Calculated properties

formula & system & theory & remark & result \\
\hline
structurally rearranged model of a-Si3N4 with F and NH species & one impact of a neutral 50 eV Ar atom, normal incidence, impact line 0.33 Å from a H atom 1.0 Å below the top and 0.78 Å from a N atom 1.8 Å below the top, slab at 0 K & r2SCAN molecular dynamics & the slab is thin for this impact; one trajectory, not a mean; a learned potential made the glass & kinetic energy of the remaining atoms at the end of the simulation (319 fs) 10.29 eV; rise in the system's potential energy when the run ends at 319 fs 17.13 eV; energy dissipated by the damping representing the surrounding solid by the end of the 319 fs run 23.36 eV \\
chlorine-terminated silicon (100) in the 2×1 reconstruction (one Cl at each end of every dimer) & one impact of a neutral 50 eV Ar atom, incident at 75° from the normal, on a line that passes 0.97 Å from Cl 1.9 Å above the top and 0.70 Å from Cl 1.9 Å above the top, slab at 0 K & r2SCAN molecular dynamics & one trajectory, not a mean & kinetic energy of the remaining atoms at the end of the simulation (567 fs) 1.35 eV; rise in the system's potential energy when the run ends at 567 fs 1.07 eV; energy dissipated by the damping representing the surrounding solid by the end of the 567 fs run 3.04 eV \\